Calculated properties

gaseous Ti(SiH3)(NMe2)3, name: tris(dimethylamido)(silyl)titanium / binary-encounter-Bethe (BEB) theory on Hartree-Fock orbitals with an ωB97M-V threshold (remark: not checked against measurements) / electron-impact total ionization cross section (TICS) at 10 eV 0.626 Å² / electron-impact total ionization cross section (TICS) at 12 eV 1.86 Å² / electron-impact total ionization cross section (TICS) at 15 eV 4.77 Å² / electron-impact total ionization cross section (TICS) at 20 eV 11.3 Å² / electron-impact total ionization cross section (TICS) at 30 eV 21.1 Å² / electron-impact total ionization cross section (TICS) at 50 eV 29.1 Å²
gaseous SiH2Et, name: ethyldihydridosilicon / binary-encounter-Bethe (BEB) theory on G0W0 levels//ωB97X-D3(BJ) (remark: not checked against measurements) / electron-impact total ionization cross section (TICS) at 10 eV 0.266 Å² / electron-impact total ionization cross section (TICS) at 12 eV 0.635 Å² / electron-impact total ionization cross section (TICS) at 15 eV 1.88 Å² / electron-impact total ionization cross section (TICS) at 20 eV 4.44 Å² / electron-impact total ionization cross section (TICS) at 30 eV 7.92 Å² / electron-impact total ionization cross section (TICS) at 50 eV 10.3 Å²
gaseous CHFCl, name: chlorofluoromethyl radical / binary-encounter-Bethe (BEB) theory on G0W0 levels//ωB97X-D3(BJ) (remark: not checked against measurements) / electron-impact total ionization cross section (TICS) at 10 eV 0.0361 Å² / electron-impact total ionization cross section (TICS) at 12 eV 0.161 Å² / electron-impact total ionization cross section (TICS) at 15 eV 0.651 Å² / electron-impact total ionization cross section (TICS) at 20 eV 1.86 Å² / electron-impact total ionization cross section (TICS) at 30 eV 3.93 Å² / electron-impact total ionization cross section (TICS) at 50 eV 5.89 Å²
gaseous BEtCl, name: chloro(ethyl)boron / binary-encounter-Bethe (BEB) theory on G0W0 levels//ωB97X-D3(BJ) (remark: not checked against measurements) / electron-impact total ionization cross section (TICS) at 10 eV 0.221 Å² / electron-impact total ionization cross section (TICS) at 12 eV 0.447 Å² / electron-impact total ionization cross section (TICS) at 15 eV 1.56 Å² / electron-impact total ionization cross section (TICS) at 20 eV 4.24 Å² / electron-impact total ionization cross section (TICS) at 30 eV 8.00 Å² / electron-impact total ionization cross section (TICS) at 50 eV 10.9 Å²